H at an interstitial site in amorphous Sn-Zn oxide (Sn:Zn = 1:1 at. ratio), number of atoms: 155, sample index: 6 by HISS (remark: a learned potential made the glass; the activation energy is too high, to judge by measurements on In-Ga-Zn oxides) -> long-range migration enthalpy E_m from the ground-state site, q = +1 1.29 eV
interstitial H in amorphous In-Ga-Zn oxide (In:Ga:Zn = 10:1:1), 177-atom sample no. 6 by HSE06 (relaxed in HSE06) (remark: a learned potential made the glass; the activation energy is too high, to judge by measurements) -> long-range migration enthalpy E_m from the ground-state site, q = +1 1.27 eV
interstitial H in amorphous In-Sn-Zn oxide (In:Sn:Zn = 3:1:2), 145-atom sample no. 2 by HISS (remark: a learned potential made the glass; the activation energy is too high, to judge by measurements on In-Ga-Zn oxides) -> long-range migration enthalpy E_m from the ground-state site, q = +1 1.14 eV
hydrogen interstitial defect in amorphous In-Sn-Zn oxide of metal composition In:Sn:Zn = 1:1:1, number of atoms: 150, sample index: 2 by DFT (r2SCAN) (remark: a learned potential made the glass; the activation energy is too high, to judge by measurements on In-Ga-Zn oxides) -> long-range migration enthalpy E_m from the ground-state site, q = +1 1.43 eV